Calculated properties

Compound & Symmetry & Functional & Hole conductivity effective mass (directional harmonic mean) [m₀] \\
\hline
tetragonal CdNa$_2$SiSe$_4$ & I$\bar{4}$ & r²SCAN & 1.069 \\